reaction [Ti(OH)₃(H₂O)₃]⁺(aq) ⇌ [Ti(OH)₄(H₂O)₂](aq) + H⁺(aq) by ωB97M-V/C-PCM//B3LYP-D4 with no outer waters and a literature proton hydration energy (remark: the same calculation in ωB97M-V/SMD missed its lab check) -> acid dissociation constant (pKa) at 25 °C 0.6
dehydrated amorphous SiO₂ with strained, exposed Si sites and 1.4 free OH/nm², Zr atom (in C9H17N2Zr; bonded to 2 N and 5 C, and to O of the surface) of reacted ZrCp(NMe2)3 (split into C9H17N2Zr (on O) and C2H6N (on Si)), adsorbed at a surface density of 0.69 × 10¹⁴ per cm² by r2SCAN+rVV10 (remark: one small patch, and a learned potential made the glass; the surface is metastable, as it has a lower form; other products may be lower) -> d(Zr–N) 2.05 Å, distance from Zr to its nearest bonded C neighbour 2.50 Å, d_max(Zr–C) 2.58 Å, Zr–O bond length to the surface 2.04 Å, height h above the top non-H atom of the adsorbate-free slab 1.3 Å